formula, space group, case, functional, remark, result
Y2Co3Ge, P63/mmc, -, GGA-PBEsol, -, bulk modulus K 138 GPa
Nb3MoRu2, #65, -, PET-OMat-S (machine-learned potential), -, lowest zone-center optical phonon frequency (negative if imaginary) 116.2 cm⁻¹
CuPbF6 (11-20) surface, #148, 10.8 Å thick film, MS-PBEl, -, total magnetic moment per atom 0.12 Bohr magnetons per atom
MgRh2Bi4, #166, "point defect Ag_Mg, on 1 of 4 sublattice sites", GGA-PBEsol, -, density of states within about 0.4 eV of the Fermi energy 0.557 states/eV per atom
Mn4AlSnC2 (11-20) surface, #187, 7.3 Å thick film, HSE, not the ground state; doubtful: it includes the strain energy of another functional's geometry, E_surf 1.25 J m-2
KTaO3, C2/c, "(001) surface, 10.5 Å film", GGA-PBEsol, -, E_surf 0.61 J m-2
Mg2IrAl3, #194, "point defect Ir_Al[0], cell size N_atoms = 36", r²SCAN, -, density of states within about 0.4 eV of the Fermi energy 0.378 states/eV per atom
CoSn4 (110) surface, #142, 4.3 Å thick film, HSE, doubtful: it includes the strain energy of another functional's geometry, E_surf 0.70 J m-2
CaMg5Ag2 (010) surface, #71, 13.0 Å thick film, r²SCAN, -, E_surf 0.79 J m-2
YGa4Al, Pmma, "Ni substituting for Al, 1 in 4", HSE, -, density of states within about 0.4 eV of the Fermi energy 0.329 states/eV per atom
Sc4CoSb, #15, "point defect Sb_Sc[0] (13-fold site), cell size N_atoms = 24", r²SCAN, -, maximum change in position of a host atom 1.484 angstrom
PtTe, -, "(101) film, ~14 Å thick, outermost Te replaced by O", HSE, -, valence band maximum below the vacuum level 5.72 eV
KTlS (100) surface, #11, 22.2 Å thick film, vdW-DF3-opt1, -, calculated energy gap 1.44 eV
La2NiAl4Ge2, I4/mmm, "Ca substituting for La, 1 in 8", PET-OMAD-S (machine-learned potential), -, substitutional energy 0.35 eV
Ir6Al2B (111) surface, #225, 4.5 Å thick film, GGA-PBEsol, -, density of states within about 0.2 eV of the Fermi energy 0.977 states/eV per atom
ordered AlP0.4Sb0.6 (11-20) surface, #160, 8.3 Å thick film, HSE03, -, electron affinity χ 4.09 eV
YCuSi, #194, -, TASK, -, density of states within about 0.2 eV of the Fermi energy 0.360 states/eV per atom
MgY3N, -, "(10-10) film, film thickness ~8 Å, {211}-oriented with respect to the parent cubic axes", r²SCAN, -, density of states within about 0.2 eV of the Fermi energy 0.838 states/eV per atom
tantalum monoarsenide, #63, -, vdW-DF-C09, -, density of states within about 0.4 eV of the Fermi energy 0.480 states/eV per atom
TiCr2, Fd-3m, "Hf substituting for Cr, 1 in 16", HISS, -, density of states within about 0.4 eV of the Fermi energy 0.461 states/eV per atom
Ag15In4Sb, #123, "point defect Va_In[0] (site 2 of 2), cell size N_atoms = 40", r2SCAN+D4, -, density of states within about 0.4 eV of the Fermi energy 0.280 states/eV per atom
YNi4In, F-43m, "neutral N interstitial, 24-atom cell, from the pure elements", PET-OMat-S (machine-learned potential), -, defect formation enthalpy ΔHf 0.72 eV
Ag2GaBS4, #82, -, PET-MAD-S 1.6 (machine-learned potential), -, ΔHf -0.51 eV per atom
CaY5Ru4 (101) surface, #123, 10.0 Å thick film, r²SCAN, -, E_surf 1.65 J m-2